Calculated properties

Sc4Ir3Ag [P4/mmm, no. 123]; r²SCAN; principal component of the electric field gradient at the silver site: 3.41 ×10²¹ V/m²; EFG asymmetry parameter η at the Ag site: 0.00
Zr2Ti2In3 [Cmmm, no. 65]; r²SCAN; principal component of the electric field gradient at the zirconium site: 4.39 ×10²¹ V/m²; EFG asymmetry parameter η at the Zr site: 0.36; magnitude of the Zr quadrupole coupling constant: 18.7 MHz; highest nuclear quadrupole resonance frequency of zirconium: 5.47 MHz; principal component of the electric field gradient at the titanium site: 1.35 ×10²¹ V/m²; EFG asymmetry parameter η at the Ti site: 0.26